Computed values

Task: estimate the DFT-r2SCAN result for a N3≡Ga• dangling bond near the Al2O3/Al0.25Ga0.75N(0001) interface (0.9 Å into the Al0.25Ga0.75N from interface 1, the Ga face, (0001), of Al0.25Ga0.75N against Al2O3, total charge 0, reaction: Ga-H + HF → Ga-F + H2) (remark: one path at one site in one model; an end point may not be fully relaxed; not checked against measurements).
Answer: forward activation energy 0.25 eV

Q: What does r2SCAN+rVV10 give for regular gallium-oxygen bond near the interface of amorphous Al2O3 on amorphous InGaZn4O7 (0.3 Å into the amorphous InGaZn4O7 from interface 1, total charge 0, reaction: Ga-O + H2 → Ga-H + H-O) (remark: one path at one site in one model; an end point may not be fully relaxed; not checked against measurements)?
A: The forward activation energy is 0.98 eV.

Q: What does DFT-r2SCAN give for a regular Si-N bond near the interface of nitrided SiO2 on Si(001) (1.5 Å into the amorphous SiO2 from interface 1, total charge 0, reaction: Si-N + H2O → Si-OH + H-N) (remark: one path at one site in one model; not checked against measurements)?
A: The forward activation energy is 1.17 eV, the back-reaction barrier, E_b,rev is 0.96 eV and the energy change of the reaction (products minus reactants) is 0.21 eV.

Q: What does HISS give for a gallium dangling bond back-bonded to three nitrogen atoms near the interface of SiO2 on polar GaN faces (0.7 Å into the GaN from interface 1, the Ga face, (0001), of GaN against SiO2, total charge 0, reaction: Ga• + NH3 → Ga-NH2 + H) (remark: one path at one site in one model; the dangling bond's spin starts on another atom; the released atom ends up bonded, not free; not checked against measurements)?
A: The forward activation energy is 1.38 eV, the back-reaction barrier, E_b,rev is 0.07 eV and the energy change of the reaction (products minus reactants) is 1.31 eV.

Q: What does HISS give for an unsaturated bond on a Si atom bonded to three O atoms, close to the interface of SiO2 on Si0.75Ge0.25(001) strained to match Si (3.6 Å into the amorphous SiO2 from interface 2, total charge 0, reaction: Si-H + H2O → Si-OH + H2) (remark: one path at one site in one model; an end point may not be fully relaxed; the path dips below its start; not checked against measurements)?
A: The forward activation energy is 1.70 eV.

Q: What does DFT-r2SCAN give for a near-interface Si dangling-bond defect backed by one N and two C at nitrided SiO2 on 4H-SiC(11-20) (0.6 Å into the 4H-SiC from interface 2, total charge +1, reaction: Si-H + H in a bond of the channel → bare Si + H2) (remark: one path at one site in one model; the bonds that change differ from those named; the same calculation in HSE06 missed its lab check)?
A: The forward activation energy is 0.94 eV, the back-reaction barrier, E_b,rev is 1.02 eV and the energy change of the reaction (products minus reactants) is -0.09 eV.

Q: What does LC-ωPBE give for a germanium dangling bond backed by three germanium atoms near the interface between nitrided GeO2 and (001) germanium (0.9 Å into the Ge from interface 1, total charge 0, reaction: Ge• + H2 → Ge-H + H) (remark: one path at one site in one model; the released atom ends up bonded, not free; not checked against measurements)?
A: The forward activation energy is 1.37 eV.

Q: What does HISS give for oxygen vacancy (V_O) close to the interface between amorphous HfO2 and amorphous Al2O3 (0.1 Å into the amorphous Al2O3 from interface 1, total charge +2, reaction: H in the O vacancy + H on a nearby anion → the vacancy + H2) (remark: one path at one site in one model; not checked against measurements)?
A: The forward activation energy is 0.75 eV, the back-reaction barrier, E_b,rev is 1.07 eV and the energy change of the reaction (products minus reactants) is -0.32 eV.

Task: estimate the DFT-HSE06 result for an O vacancy near the interface of amorphous HfO2 on amorphous SiO2 (model 2) (1.0 Å into the amorphous HfO2 from interface 1, total charge +1, reaction: H in the O vacancy → the vacancy + H on a nearby anion) (remark: one path at one site in one model; not checked against measurements).
Answer: forward activation energy 2.48 eV, back-reaction barrier, E_b,rev 0.19 eV and energy change of the reaction (products minus reactants) 2.29 eV

Q: What does r2SCAN+rVV10 give for an N dangling bond (backed by two Si) near the interface of Si3N4 on the polar faces of GaN (5.2 Å into the amorphous Si3N4 from interface 1, the Ga face, (0001), of GaN against Si3N4, total charge 0, reaction: N• + H2 → N-H + H) (remark: one path at one site in one model; not checked against measurements)?
A: The forward activation energy is 0.60 eV, the back-reaction barrier, E_b,rev is 0.73 eV and the energy change of the reaction (products minus reactants) is -0.13 eV.

Task: estimate the HISS result for oxygen vacancy (V_O) close to the interface between amorphous Al2O3 and amorphous InGaZnO4 (2.4 Å into the amorphous InGaZnO4 from interface 1, total charge 0, reaction: the O vacancy + H2 → 2 H on its cations) (remark: one path at one site in one model; the reactants have a lower arrangement; not checked against measurements).
Answer: forward activation energy 0.08 eV and energy change of the reaction (products minus reactants) -1.62 eV

Task: estimate the DFT-HSE06 result for a regular O atom near the interface of amorphous Al2O3 on amorphous In3GaZn2O8 (0.1 Å into the amorphous In3GaZn2O8 from interface 1, total charge +1, reaction: O-H → H on another O, sought towards the channel's middle) (remark: one path at one site in one model; not checked against measurements).
Answer: forward activation energy 0.43 eV, back-reaction barrier, E_b,rev 0.74 eV and energy change of the reaction (products minus reactants) -0.31 eV

Q: What does DFT-HSE06 give for the •C≡Si3 defect near the Al2O3/4H-SiC(0001) interface (1.0 Å into the 4H-SiC from interface 2, the C face, (000-1), of 4H-SiC against Al2O3, total charge 0, reaction: among the atoms of C• + H2, a step that breaks C-H and Al-H and forms C-H, Al-H and Al-H) (remark: one path at one site in one model; a more direct path may be much lower; the dangling bond's spin starts on another atom; an end point may not be fully relaxed; more than one step, with one saddle converged; the path dips below its start; this method missed its lab check)?
A: The forward activation energy is 0.22 eV.

Q: What does RPBE give for an O vacancy near the interface of amorphous SiO2 on monolayer MoS2 (2.5 Å into the amorphous SiO2 from interface 1, total charge 0, reaction: among the atoms of Si-Si + a free H atom, a step that breaks S-H and Si-Si and forms Si-O and Si-H) (remark: one path at one site in one model; a more direct path may be much lower; the start was held apart, and is no minimum; may include a change elsewhere in the stack; more than one step, with one saddle converged; not checked against measurements)?
A: The forward activation energy is 0.31 eV.

Q: What does DFT-r2SCAN give for a Ga dangling bond backed by two As atoms and one O atom near the Al2O3 interface with the cation-terminated (001) face of In0.5Ga0.5As (0.5 Å into the In0.5Ga0.5As from interface 2, the lower cation-terminated (001) face of In0.5Ga0.5As against Al2O3, total charge +1, reaction: Ga-H + H in a bond of the channel → bare Ga + H2) (remark: one path at one site in one model; the bonds that change differ from those named; not checked against measurements)?
A: The forward activation energy is 0.85 eV, the back-reaction barrier, E_b,rev is 1.03 eV and the energy change of the reaction (products minus reactants) is -0.18 eV.

Task: estimate the DFT-HSE06 result for an O vacancy near the interface of amorphous HfO2 on amorphous InGa3Zn2O8 (0.9 Å into the amorphous HfO2 from interface 2, total charge +2, reaction: H in the O vacancy + H on a nearby anion → the vacancy + H2) (remark: one path at one site in one model; not checked against measurements).
Answer: forward activation energy 1.70 eV, back-reaction barrier, E_b,rev 0.35 eV and energy change of the reaction (products minus reactants) 1.35 eV